Formula & Method & Remark & Mean barrier height ⟨Φ$_{B}$⟩ [eV] & Minimum nitride-plane buckling [Å] & Depth of the 2DEG [Å] & Subband level spacing ΔE$_{sub}$ [eV] \\
\hline
Zr on nitride planes Al·Al·Al·Al·Al·Al·Al·Al·Al·Al·Al·Al·Al on GaN at −2.4% strain, In in channel plane 2 & DFT (PBEsol) & planes in order from the GaN & 1.61 & 0.59 & 3.54 & 1.11 \\
HfN on thirteen monolayers of aluminum nitride on GaN strained by −2.4%, with indium in atomic plane 2 of the channel & DFT (PBEsol) & planes in order from the GaN & 1.59 & 0.59 & 3.53 & 1.11 \\